Relaxed structures from a DFT study of the etch step HBr(g) → Br (on 1 Ga) + H (on 1 OH) (HBr splitting its H-Br bond, starting over Ga and O) on hydroxylated β-Ga2O3(010), with 5.8 terminal OH and 5.8 bridging OH per nm²

They can include metastable forms, forms that only their symmetry keeps from distorting, and reference structures, such as a clean host or a free molecule. Many lattices were held, and may come from another functional. Learned potentials proposed many of the starting structures, and made any amorphous part.

A slab (1 Br, 48 Ga, 33 H and 88 O atoms), relaxed in r2SCAN+rVV10 with the first 64 atoms held:
170
Lattice="11.595 0 0 -2.9132 11.8541 0 0 0 27.5" pbc="T T F"
H 0.086 2.013 6
H 5.876 2.017 6.003
H 3.481 5.823 6.08
H 9.279 5.826 6.08
H 0.776 6.104 6.14
H 6.575 6.106 6.142
H 3.143 9.469 6.338
H 8.938 9.467 6.337
O 2.661 6.245 6.365
O 8.458 6.245 6.366
O -0.102 5.953 6.536
O 5.697 5.956 6.537
O 2.764 10.25 6.752
O 8.56 10.249 6.751
O -0.211 1.915 6.909
O 5.583 1.913 6.912
H -0.789 7.461 7.334
H 5.008 7.463 7.335
H 4.661 0.448 7.402
H 10.461 0.448 7.402
H -1.98 11.414 7.382
H 3.818 11.414 7.382
H 4.384 3.201 7.571
H 10.173 3.206 7.567
Ga 0.117 4.928 8.009
Ga 5.914 4.929 8.009
Ga 2.827 6.977 7.999
Ga 8.624 6.977 8
O 1.466 0.061 8.066
O 7.263 0.061 8.067
O -1.32 7.886 8.054
O 4.477 7.888 8.054
O 1.3 11.826 8.139
O 7.098 11.827 8.137
O 1.547 3.789 8.156
O 7.344 3.789 8.156
O 4.306 3.982 8.152
O 10.102 3.982 8.155
O 1.374 8.075 8.207
O 7.172 8.075 8.207
Ga 1.709 9.922 8.244
Ga 7.506 9.922 8.243
Ga 1.116 1.959 8.26
Ga 6.912 1.959 8.261
Ga 2.921 4.041 9.534
Ga 8.717 4.042 9.535
Ga 4.236 1.048 9.645
Ga 10.034 1.049 9.644
O 2.686 2.036 9.598
O 8.483 2.036 9.598
O 0.06 5.902 9.586
O 5.857 5.903 9.587
O 2.857 5.961 9.554
O 8.654 5.961 9.555
Ga -0.029 7.827 9.558
Ga 5.768 7.827 9.558
O 0.17 9.835 9.603
O 5.967 9.835 9.604
Ga -1.381 10.825 9.586
Ga 4.416 10.825 9.586
O 2.834 9.941 9.747
O 8.632 9.941 9.747
O 0.026 1.931 9.768
O 5.823 1.93 9.769
O 4.504 7.896 11.043
O 7.344 3.848 11.142
O 1.544 3.853 11.139
O 4.149 3.971 11.056
O 9.95 3.975 11.059
Ga -0.035 4.848 11.091
Ga 5.762 4.837 11.075
Ga 2.901 7.007 11.075
Ga 8.694 7.002 11.077
O -1.291 7.882 11.051
O 1.326 8.01 11.15
O 7.124 8.015 11.141
O 4.275 0.046 11.196
O 10.076 0.049 11.193
Ga 1.325 1.878 11.224
Ga 7.123 1.873 11.23
Ga 1.553 9.989 11.225
Ga 7.349 9.991 11.218
O -1.403 11.819 11.159
O 4.392 11.815 11.165
Ga 2.983 4.048 12.582
Ga 8.789 4.041 12.586
O 0.047 5.894 12.615
O 5.841 5.906 12.578
O 2.818 5.968 12.599
O 8.61 5.959 12.599
Ga -0.126 7.812 12.586
Ga 5.67 7.827 12.574
Ga 4.353 1.064 12.743
Ga 10.148 1.064 12.74
O 2.77 2.059 12.667
O 8.568 2.058 12.672
O 0.1 9.794 12.665
O 5.894 9.813 12.655
Ga -1.472 10.807 12.711
Ga 4.314 10.813 12.726
O 0.162 1.948 12.76
O 5.969 1.93 12.76
O 2.707 9.924 12.766
O 8.51 9.93 12.755
O 4.284 3.999 14.025
O 10.078 3.997 14.044
O -1.411 7.856 14.039
O 4.375 7.876 14.028
Ga 5.871 4.893 14.102
Ga 2.803 6.963 14.148
Ga 8.589 6.979 14.134
Ga 1.423 1.907 14.248
O 1.647 3.921 14.189
O 7.428 3.902 14.199
Ga 0.072 4.882 14.155
O 1.231 7.934 14.216
O 7.029 7.963 14.157
Ga 7.239 9.963 14.243
O 4.275 0.028 14.268
O 10.083 0.039 14.271
Ga 7.219 1.892 14.28
Ga 1.444 9.955 14.263
O -1.422 11.83 14.254
O 4.368 11.824 14.283
Ga 5.492 7.858 15.546
O 2.792 2.154 15.645
Ga 3.211 3.997 15.569
Ga 8.962 4.017 15.564
O 5.897 5.971 15.614
Ga -0.319 7.844 15.572
O 0.035 9.706 15.63
O 5.849 9.703 15.618
O 5.852 1.948 15.692
O 0.094 1.999 15.747
O 8.616 2.157 15.651
O 0.059 5.902 15.736
O 2.859 5.905 15.695
O 8.607 5.931 15.663
Ga 4.23 1.023 15.837
Ga 10.055 1.04 15.838
O 2.736 9.902 15.784
O 8.537 9.883 15.77
Ga -1.415 10.815 15.809
Ga 4.395 10.81 15.842
H 5.749 2.758 16.238
H 5.461 5.454 16.341
H -0.595 5.426 16.359
H 3.4 6.43 16.373
H 9.105 6.42 16.381
H 0.666 1.712 16.488
H 2.196 10.323 16.5
H 7.985 10.311 16.471
O 4.63 4.037 16.839
O 10.03 4.345 17.046
O 4.408 7.519 17.028
O -1.403 7.558 17.049
H 1.12 5.27 17.223
O -1.389 11.809 17.334
O 1.487 11.831 17.307
O 7.341 11.849 17.313
H 10.51 3.591 17.403
H -1.838 8.348 17.383
H 3.996 8.294 17.424
O 4.601 11.541 17.477
H 0.616 11.715 17.722
H 6.451 11.708 17.694
H 6.734 0.181 17.76
H 4.33 4.077 17.753
H -2.254 11.756 17.772
Br 1.548 4.353 18.265
